Formula	Symmetry	Case	Theory	Result
monoclinic Ru2IrNiSi8	P2/m	+1% biaxial strain in the (001) plane	r²SCAN	longest distance from Si to its first shell of neighbours 2.947 Å; strain normal to the (001) plane -1.250 %
tetragonal Au2PdIn	P4/mmm	-2% biaxial strain in the (001) plane	PET-MAD-S 1.6 (machine-learned potential)	lowest optical phonon at the zone centre (negative if imaginary) 59.86 cm⁻¹
rhombohedral ordered LiTa0.5Nb0.5O3	R3	+1.5% biaxial strain in the (11-20) plane, other dimensions held	GGA-PBE	mean distance to the nearest neighbour 1.944 Å; shortest distance from Ta to its first shell of neighbours 1.905 Å; longest distance from Ta to its first shell of neighbours 2.159 Å
Sr2RuPbO6	I4/m	-	GGA-PBEsol	volume 14 Å³ per atom